First-principles data

PET-OMat-S (machine-learned potential) predicts that BiS₂ (#205) (remark: doubtful: it includes the strain energy of another functional's geometry) has an energy difference ΔE with respect to the C2/m phase of 271.2 meV atom⁻¹.

r2SCAN+D3(BJ) predicts that rock-salt InSe (Fm-3m) (remark: doubtful: it includes the strain energy of another functional's geometry) has an energy difference ΔE with respect to the C2/m phase of 84.76 meV atom⁻¹.

SevenNet-l3i5 (machine-learned potential) gives ordered Mg₀.₅Zn₀.₅O (#166) an energy difference ΔE with respect to the C2/m phase of 2.27 meV atom⁻¹.

LAK predicts that LiNbO3-type TiZnO₃ (#161) (remark: doubtful: it includes the strain energy of another functional's geometry) has an energy difference ΔE with respect to the C2/m phase of -69.31 meV atom⁻¹.

GGA-PBE predicts that ferroelectric NbLiO₃ (remark: doubtful: it includes the strain energy of another functional's geometry) has an energy difference ΔE with respect to the C2/m phase of -38.92 meV atom⁻¹.

MEAM (force field) predicts that NiPd (#166) has an energy difference ΔE with respect to the C2/m phase of 37.61 meV atom⁻¹.

r²SCAN predicts that alpha-Bi (remark: doubtful: it includes the strain energy of another functional's geometry) has an energy difference ΔE with respect to the C2/m phase of -89.31 meV atom⁻¹.

GGA-PBEsol predicts that LiAsSe2 (Cc) has an energy difference ΔE with respect to the C2/m phase of -11.80 meV atom⁻¹.

MACE-MPA-0 (machine-learned potential) predicts that L10 FeNi has an energy difference ΔE with respect to the C2/m phase of -32.26 meV atom⁻¹.

MS2 predicts that InNa (#227) (remark: doubtful: it includes the strain energy of another functional's geometry) has an energy difference ΔE with respect to the C2/m phase of -89.51 meV atom⁻¹.

PBEsol+U predicts that rutile TiO₂ (remark: doubtful: it includes the strain energy of another functional's geometry) has an energy difference ΔE with respect to the C2/m phase of -15.38 meV atom⁻¹.

AM05 gives VO₂ (#225) (remark: doubtful: it includes the strain energy of another functional's geometry) an energy difference ΔE with respect to the C2/m phase of 332.7 meV atom⁻¹.

r2SCAN+rVV10 predicts that ordered Mg₀.₇₅Zn₀.₂₅O (#123) (remark: doubtful: it includes the strain energy of another functional's geometry) has an energy difference ΔE with respect to the C2/m phase of 1.94 meV atom⁻¹.

LDA predicts that gamma-Y₂Si₂O₇ (remark: doubtful: it includes the strain energy of another functional's geometry) has an energy difference ΔE with respect to the C2/m phase of 0.99 meV atom⁻¹.

LDA gives PbSnS2 (Pmc21) (remark: doubtful: it includes the strain energy of another functional's geometry) an energy difference ΔE with respect to the C2/m phase of -8.19 meV atom⁻¹.

WC predicts that ordered In₀.₅Ga₀.₅ (#221) (remark: doubtful: it includes the strain energy of another functional's geometry) has an energy difference ΔE with respect to the C2/m phase of -8.01 meV atom⁻¹.